[r²SCAN+rVV10] CrB-type GaSc (remark: the magnetic order is undecided): net magnetization = 0.1 μ_B/atom
[r2SCAN meta-GGA] Co5Al4Si [P4/mmm]: formation enthalpy = -0.5 eV/atom
[r2SCAN meta-GGA] beta-BeO: G = 140 GPa, Young modulus = 344 GPa; vs lab value: BeO (wurtzite, P63mc): shear modulus = 165.33 GPa (298 K, Hill average from single-crystal constants, ultrasonic pulse), Young's modulus = 310 GPa (ceramic, 298 K)
[r²SCAN+D4] SbS [P-3m1]: bulk elastic modulus = 31 GPa
[r2SCAN meta-GGA] Hg3Cd11 [Immm]: formation enthalpy = 0.0 eV/atom
[r²SCAN+rVV10] Sc8BiS4 [I4/m]: density ρ = 4.31 g/cm3, formation energy with respect to competing phases = 119 meV per atom, E_coh per atom = 5.11 eV/atom, total DOS at the Fermi energy = 0.48 per eV per atom
[the study of a defect (r²SCAN, against HSE06's band edges)] In2ZnAg2S5 [Cm], Sb_S: ΔHf of the defect at EF = E_VBM + Eg/2 in its most favorable growth limit = 1.23 eV
[r2SCAN meta-GGA] AlHf2Si2(1 0 0) [P4/mbm], slab: large: Ead of H using r²SCAN = -0.43 eV
[r2SCAN meta-GGA] GaKTe2(1 1 0) [I-42d]: IP = 5.0 eV
[r2SCAN meta-GGA] CuAu-ordered GaAlAs2 [P-4m2]: net magnetization = 0.0 μ_B/atom
[r2SCAN meta-GGA] AgZnGaSe3 [Cc]: net magnetization = 0.0 μ_B/atom
[G0W0 from r²SCAN] Mg2ZnTe3 [Cc], start: r²SCAN: G0W0-corrected r2SCAN minimum direct band gap = 3.51 eV, energy of the minimum direct gap above Eg in r²SCAN-based G₀W₀ = 0.00 eV
[r2SCAN meta-GGA] La8Sr2GeSi5O26 [P1]: G = 55 GPa, Young modulus = 143 GPa
[HSEsol] Zn24CdHg7Se32 [Cm]: formation enthalpy = -0.7 eV/atom
[r2SCAN meta-GGA] NaRuAs [P4/nmm], (001) surface: work function = 1.8 eV
[r2SCAN meta-GGA] WTaB [Ima2]: formation enthalpy = -0.5 eV/atom
[r2SCAN meta-GGA] ThMn4Cu3O12 [Im-3]: G = 99 GPa, Young modulus = 260 GPa
[r2SCAN meta-GGA] Al4Fe3 [I4/mmm]: calculated Eg = 0.0 eV
[r2SCAN meta-GGA] InSrP [Pnma], elements: metals: minimum swap energy ΔE_swap over pairs of unlike atoms = 2.01 eV
[r2SCAN meta-GGA] IrSc3Si3 [Pnma]: atomic volume = 17 Å3/atom
[HSE06 hybrid DFT] MgZnSnO4 [Imma]: net magnetization = 0.0 μ_B/atom
[r²SCAN+rVV10] ZnSrGe2 [Cmcm]: atomic volume = 22 Å3/atom
[r²SCAN+rVV10] Lu2Ba3O6 [I4/mmm]: G = 43 GPa, Young modulus = 114 GPa
[r2SCAN meta-GGA] Ti4Sr4O11 [Amm2], V_O^0: change in net magnetic moment per vacancy = -1.68 Bohr magnetons